At the r2SCAN+rVV10 level, C14H8AsF8N3S (C2/c, #15) shows an electrons per atom (filled shells, C 2p) of 2.6, a band centre from the valence band top (filled shells, C 2p) of -4.48 eV, an electrons per atom (filled shells, H 1s) of 0.7, a band centre from the valence band top (filled shells, H 1s) of -5.27 eV, an electrons per atom (filled shells, As 4s) of 0.6 and a band centre from the valence band top (filled shells, As 4s) of -10.85 eV.
At the r2SCAN level, Ba3Lu2MoO9 (P-3m1) shows an electron mass (in the ab plane) of 1.2 m_e and an electron mass (along c) of 2.0 m_e.
According to r2SCAN, YPtCu4 (F-43m, #216) has a states at Fermi level with spin-orbit coupling of 0.67 per eV per atom and a cohesive energy with spin-orbit coupling of 4.54 eV/atom.
At the HSE06 level, CuCdCr4O8 (I-4m2) shows a sizes of the largest moments within atomic spheres (Cr) of 2.45 μB and a sizes of the largest moments within atomic spheres (Cu) of 0.76 μB.
According to r2SCAN, B4TeO8 (C2/c, #15) has a volume of 8.7 Å³ per atom.
At the r2SCAN+rVV10 level, K6SrCl8 (Fm-3m, #225) shows a mean Bader charge (K) of 0.85 e, a mean Bader charge (Sr) of 1.60 e and a mean Bader charge (Cl) of -0.84 e.
At the r2SCAN level, Zr2Ru5AlB2 (P4/mbm) shows a permittivity at 633 nm (ε1) of 11 and a permittivity at 633 nm (ε2) of 17.
At the r2SCAN level, lithium scandium pyrophosphate (LiScP2O7) (P21, #4) shows a field gradient Vzz (Li) of 0.154 ×10²¹ V/m², a field gradient's asymmetry (Li) of 0.64, a quadrupole coupling size (Li) of 0.148 MHz, a highest NQR line (Li) of 0.079 MHz, a field gradient Vzz (Sc) of 1.32 ×10²¹ V/m² and a field gradient's asymmetry (Sc) of 0.92.
At the r2SCAN level, Au2(Se2O5)(SeO3)2 (C2/c, #15) shows a mean Bader charge (Au) of 1.31 e, a mean Bader charge (Se) of 2.08 e and a mean Bader charge (O) of -0.99 e.
According to r2SCAN shifted to the HSE06 gap+SOC, Tl2NpTa3O12 (R-3m) has a refractive index at long wavelengths of 2.15, an electronic permittivity of 4.64, a refractive index at 589 nm of 2.26, a birefringence at long wavelengths of 0.016, a birefringence at 589 nm of 0.035 and an onset of direct absorption at 1 per μm of 2.67 eV.
At the r2SCAN+U shifted to the HSE06 gap level, ZnMnSiO4 (Cmcm, #63) shows a refractive index at 589 nm (along a) of 1.80, a refractive index at 589 nm (along b) of 1.84 and a refractive index at 589 nm (along c) of 1.83.
According to r2SCAN, Ge7Si9 (Pm) has a bulk modulus of 86 GPa.
At the r2SCAN+rVV10 level, Li2BaCl4 (I-42d, #122) shows a mean Bader basin volume (Li) of 3.7 Å³, a mean Bader basin volume (Ba) of 25.8 Å³ and a mean Bader basin volume (Cl) of 35.1 Å³.
According to r2SCAN, La2MgGa (Cmcm, #63) has an electrons per atom (filled shells, Ga 4p) of 2.4 and a band centre from the Fermi level (filled shells, Ga 4p) of -1.55 eV.
According to r2SCAN+rVV10, Tl3PbCl5 (P41) has a bulk over shear modulus of 3.28, a longitudinal sound speed of 2.38 km/s, a transverse sound speed of 1.11 km/s, a mean sound speed of 1.25 km/s, a Debye temperature of 122 K and a minimum lattice thermal conductivity of 0.27 W/(m K).
At the r2SCAN level, Hf2Co2Ga (P4/mbm) shows a volume of 15.8 Å³ per atom.
According to r2SCAN, Y2PtGa10 (I4/mmm) has a mean Bader charge (Y) of 1.68 e, a mean Bader charge (Pt) of -1.43 e and a mean Bader charge (Ga) of -0.19 e.
According to HSE06, Na6TlBr8 (Fm-3m) has a calculated band gap of 0.45 eV.
According to r2SCAN, Sr2CePtO6 (P21/c, #14) has a volume of 14.1 Å³ per atom.
According to HSE06, K3AgSe2 (R-3c, #167) has a calculated least direct gap of 3.15 eV and a calculated band gap with spin-orbit coupling of 2.91 eV.
According to r2SCAN, In2CrNpO8 (Cmmm) has a net moment of 0.00 μB per atom.
According to r2SCAN, SrAg6In2 (P4/mmm, #123) has an elastic constant (C11) of 92.6 GPa, an elastic constant (C12) of 30.1 GPa, an elastic constant (C13) of 64.5 GPa, an elastic constant (C33) of 85.4 GPa, an elastic constant (C44) of 32.7 GPa and an elastic constant (C66) of 8.4 GPa.
According to r2SCAN+rVV10, C5H6BiCl4N (Cc) has an elastic constant (C44) of 1.2 GPa, an elastic constant (C55) of 3.4 GPa, an elastic constant (C66) of 4.5 GPa, an elastic constant (C15) of 2.4 GPa, an elastic constant (C25) of -1.5 GPa and an elastic constant (C35) of -1.6 GPa.
At the HSE06 level, Nd3RuO7 (Amm2) (remark: 4f levels left out) shows a calculated band gap of 2.52 eV.